DFT results

- a Ga vacancy near the interface of pseudomorphic Al0.5Ga0.5N on GaN(0001), 1.0 Å into the Al0.5Ga0.5N from interface 2, the N face, (000-1), of GaN against Al0.5Ga0.5N, at a site bonded to 4 N: HSE (remark: one site in one model; one charge is only metastable; the defect moves or rebonds away from this site; this method missed its lab check) E_T,vert(+4→+3) − E_V(GaN) 0.73 eV, E(q = +3, geometry of q = +4) − E(q = +3, relaxed geometry) 0.77 eV, E_T,vert(+3→+4) − E_V(GaN) -0.58 eV, E(q = +4, geometry of q = +3) − E(q = +4, relaxed geometry) 0.55 eV, mass-weighted displacement ΔQ between charge states +4 and +3 1.8 amu^½ Å